Computed values

- the aqueous cleavage of the Si-Ge bond of SiH2(OH)-Ge(SiH3)3 (a cluster model of SiGe) by HF2⁻, 3 further explicit waters, etchant at 1 mol/L, associative path: PBE0-D3(BJ)/SMD//B3LYP-D4 (remark: this method missed its lab check; rough, as its top isn't a saddle; ωB97M-V's barriers for Ge and SiGe are far above those from measured etch rates) Gibbs free energy of activation ΔG‡ at 25 °C for the greatest climb from the reactants or any previously reached minimum 67.9 kJ/mol, log10 of the Eyring rate constant per bond (s⁻¹) at 25 °C and 1 M etchant 0.9
- Si–O bond cleavage in the low-k organosilicate cluster model Si(OSiH₃)₂(CH₃)–OSiH₃ by F⁻ with NH₄⁺ in aqueous solution, 3 further explicit waters, etchant at 1 mol/L, its parts already together, associative path: ωB97M-V/SMD//B3LYP-D4 (remark: this method missed its lab check) Gibbs free energy of activation ΔG‡ at 25 °C for the greatest climb from the reactants or any previously reached minimum 76.0 kJ/mol, log10 of the Eyring rate constant per bond (s⁻¹) at 25 °C and 1 M preassociated etchant -0.5
- hydrolysis of the Si–O bond in Si(OH)₃-OGa(OH)₂(H₂O) (gallium silicate cluster model) by water in aqueous solution, 3 further explicit waters, in pure water, associative path: r2SCAN-D4/SMD//B3LYP-D4 (remark: this method missed its lab check; the metal has fewer neighbors than in many solids, so may react far more easily than its film; the metal may hold too few waters; forms with a further bridge, which can be much lower, were left out) Gibbs free energy of activation ΔG‡ at 25 °C for the greatest climb from the reactants or any previously reached minimum 74.3 kJ/mol, log10 k (Eyring, per bond, k in s⁻¹, 25 °C, pure water) -0.2
- Si–N bond-breaking reaction between NH₂O⁻ and a cluster mimicking silicon nitride (SiF₃-NHSiH₃) under aqueous conditions, 3 further explicit waters, etchant at 1 mol/L, an alternative to the lowest path found, associative path: DLPNO-CCSD(T)/CBS//B3LYP-D4 plus ωB97M-V/SMD solvation (remark: this method missed its lab check; rough, as a constrained structure stands in for a saddle; ωB97M-V's Si-N barriers are far below those from measured etch rates) Gibbs free energy of activation ΔG‡ at 25 °C for the greatest climb from the reactants or any previously reached minimum 44.3 kJ/mol